| Crystal | Space group | Case | Method | Remark | Result |
|---|---|---|---|---|---|
| MgVO3(110) surface | #63 | 14.0 Å thick | r²SCAN | - | EA 3.11 eV |
| Hf5Fe2Au | #140 | - | GGA-PBEsol | - | electronic DOS in a window of about ±0.4 eV centered on the Fermi energy 0.901 states/eV per atom |
| Rb2PdH2(001) surface | #139 | 12.7 Å thick | GGA-PBEsol | - | ionization potential 1.96 eV |
| Ta2CoAl3 | P63/mmc | - | PET-OMat-S (machine-learned potential) | without LO-TO splitting | maximum zone-center phonon frequency (no LO-TO splitting) 522 1/cm |
| TaMn2Si | #225 | - | SevenNet-0 (machine-learned potential) | - | volume per atom 12.6 Å3/atom |
| Sc6Al2CN | #225 | neutral Sc-on-Al antisite defect, 40-atom supercell, referenced to the pure elements | GGA-PBEsol | - | formation energy 3.28 eV |
| monoclinic niobium ditelluride | #12 | substitutional Au on the Nb site (site 2 of 2), substituted fraction x = 1/9 | r2SCAN+D3(BJ)-ATM | - | electronic DOS in a window of about ±0.4 eV centered on the Fermi energy 0.492 states/eV per atom |
| Pd8Al(001) surface | #139 | 5.8 Å thick | r²SCAN | - | surface energy γ 1.76 J/m^2 |
| FeGa | #166 | substitutional Os on the Fe site (site 2 of 3), substituted fraction x = 1/13 | HSE12s | doubtful: the run may have ended in a false, metastable or unconverged electronic or spin state | electronic DOS in a window of about ±0.4 eV centered on the Fermi energy 0.274 states/eV per atom; spin polarisation of the electronic states near the Fermi level -30.04 %; total spin magnetic moment of the cell 32.24 μ_B; maximum spin magnetic moment on a single atom 3.148 μ_B |
| NbTeSeI2 | #12 | - | HSE06+D3 | - | theoretical direct band gap 1.731 eV |
| ordered Hg0.5Zn0.5S0.75Se0.25 | #8 | substitutional I on the Se site, substituted fraction x = 1/4 | HSE | - | substitution energy 1.37 eV |
| Rb2AcLaS4 | #10 | substitutional Sb on the S site (next to 2 Ac, 1 La and 3 Rb), substituted fraction x = 1/16 | r2SCAN+D4 | - | substitution energy 4.04 eV |
| MgZn2P2(11-20) surface | #164 | 7.8 Å thick | WC | doubtful: it includes the strain energy of another functional's geometry | surface energy γ 0.87 J/m^2 |
| TaIrSi | #11 | substitutional Bi on the Si site (next to 5 Ir and 4 Ta), substituted fraction x = 1/12 | r²SCAN | - | substitution energy 4.77 eV |
| Sr2Ag3Zn | #69 | substitutional Na on the Sr site (next to 8 Ag and 4 Zn), substituted fraction x = 1/12 | GGA-PBEsol | - | electronic DOS in a window of about ±0.4 eV centered on the Fermi energy 0.479 states/eV per atom |
| Mg2YCu2Ge2 | #166 | - | HSE | - | electronic DOS in a window of about ±0.2 eV centered on the Fermi energy 0.179 states/eV per atom |
| TiVCoAl | F-43m | (110) surface, 4.2 Å film | MACE-MPA-0+D3(BJ) (machine-learned potential) | - | surface energy γ 2.58 J/m^2 |
| Rb2VCl5Br | #107 | neutral native vanadium interstitial, calculated in a cell of 36 atoms | r2SCAN+D3(BJ) | doubtful: the run may have ended in a false, metastable or unconverged electronic or spin state | electronic DOS in a window of about ±0.4 eV centered on the Fermi energy 0.363 states/eV per atom; maximum spin magnetic moment on a single atom 2.152 μ_B |
| delta-FeAl3Si2 | #60 | substitutional Zn on the Fe site, substituted fraction x = 1/4 | r²SCAN | - | electronic DOS in a window of about ±0.4 eV centered on the Fermi energy 0.272 states/eV per atom |
| ordered Mg0.625Cd0.375S | #81 | neutral native Mg interstitial, calculated in a cell of 32 atoms | HSE | - | theoretical largest spacing between adjacent energy levels near the Fermi level 2.047 eV; theoretical electronic gap between occupied and empty levels 0.855 eV |
| MgScZn3 | Cmcm | - | r2SCAN+rVV10 | - | electronic DOS in a window of about ±0.2 eV centered on the Fermi energy 0.485 states/eV per atom |
| NbSnPtS6 | #156 | substitutional Al on the Pt site, substituted fraction x = 1/4 | HSE | doubtful: it includes the strain energy of another functional's geometry | substitution energy -0.87 eV |
| ordered Hf0.5Zr0.5CoNiIn | #115 | - | HSE | - | magnetic moment 0.50 μ_B/atom |
| Fe2Co3Ga(10-10) surface | #164 | 6.9 Å thick | r²SCAN | doubtful | spin polarisation of the electronic states near the Fermi level -1.30 % |
| Ca3LaAl8 | R3m | neutral Al vacancy (site 4 of 4), 48-atom cell | r²SCAN | - | electronic DOS in a window of about ±0.4 eV centered on the Fermi energy 0.481 states/eV per atom |
| Mo3PbO8 | #71 | - | SCAN+rVV10 | - | theoretical band gap 0.00 eV |
| ordered K2.5Li0.5Sb | #166 | - | optB86b-vdW | - | volume per atom 37.0 Å3/atom |
| ordered Hf0.75Zr0.25Cl2 | #8 | - | rVV10 | - | volume per atom 21.6 Å3/atom |
| CaYPt4In2 | #187 | neutral native Ca interstitial, calculated in a cell of 32 atoms | MS1 | - | electronic DOS in a window of about ±0.4 eV centered on the Fermi energy 0.428 states/eV per atom |
| MgZrAg(101) surface | #129 | 12.6 Å thick | HSE | doubtful: it includes the strain energy of another functional's geometry | surface energy γ 1.46 J/m^2 |
| V3FeGaSe8 | #160 | neutral vacant Se site (next to 3 V), 26-atom supercell, referenced to the pure elements | GGA-PBEsol | - | formation energy 3.53 eV |
| GeSiCSn | Pmc21 | Sb substituting for Sn, 1 in 8 | GGA-PBEsol | - | electronic DOS in a window of about ±0.4 eV centered on the Fermi energy 0.138 states/eV per atom |